First-principles data

With r²SCAN+rVV10, we obtain for tricarbonyl(cycloheptatriene)molybdenum adsorbed on a-Al2O3 slab with 7.2 surface OH per nm² (A = 1.11 nm² per cell) (remark: one patch of a glass that a learned potential made; the slab has a lower form) a shortest adsorbate–surface O–Al distance (O of the adsorbate, Al of the surface) of 2.11 Å, a shortest adsorbate–surface O–H distance (O of the adsorbate, H of the surface) of 1.90 Å and a Bader charge of the adsorbate of -0.02 e.